{"compound": "NiSi", "space_group": "Pnma", "system": "dissolved Sc, rich limits set by the pure elements or spontaneous vacancies, ignoring other compounds", "method": "optB86b-vdW on r2SCAN geometries", "remark": "the same calculation in r2SCAN missed its lab check; this route is in doubt", "activation energy for Ni-vacancy-mediated diffusion at equilibrium under Ni-rich conditions, referenced to the most stable site [eV]": 6.19, "equilibrium activation energy for diffusion by the Ni vacancy mechanism, relative to its most stable site (Si-rich limit) [eV]": 3.25}
{"compound": "Ni₃Si", "space_group": "Pm3̄m", "system": "Os dissolved, chemical-potential range limited by precipitation of the pure elements or by vacancies forming spontaneously, without other compounds as competing phases", "method": "PBEsol on r2SCAN geometries", "remark": "the same calculation in r2SCAN missed its lab check", "activation energy for Ni-vacancy-mediated diffusion at equilibrium under Ni-rich conditions, referenced to the most stable site [eV]": 3.04, "equilibrium activation energy for diffusion by the Ni vacancy mechanism, relative to its most stable site (Si-rich limit) [eV]": 2.19}
{"compound": "Ni₂Si", "space_group": "Pnma", "system": "Os dissolved, chemical-potential range limited by precipitation of the pure elements or by vacancies forming spontaneously, without other compounds as competing phases", "method": "PBEsol on r2SCAN geometries", "remark": "the same calculation in r2SCAN missed its lab check", "activation energy for Ni-vacancy-mediated diffusion at equilibrium under Ni-rich conditions, referenced to the most stable site [eV]": 2.83, "equilibrium activation energy for diffusion by the Ni vacancy mechanism, relative to its most stable site (Si-rich limit) [eV]": 1.89}
{"compound": "Al₃Ni₂", "space_group": "P3̄m1", "system": "Fe dissolved, chemical-potential range limited by precipitation of the pure elements or by vacancies forming spontaneously, without other compounds as competing phases", "method": "PBEsol on r2SCAN geometries", "remark": "the same calculation in r2SCAN missed its lab check; this route is in doubt", "activation energy for Ni-vacancy-mediated diffusion at equilibrium under Ni-rich conditions, referenced to the most stable site [eV]": 5.01, "equilibrium activation energy for diffusion by the Ni vacancy mechanism, relative to its most stable site (Al-rich limit) [eV]": 3.21}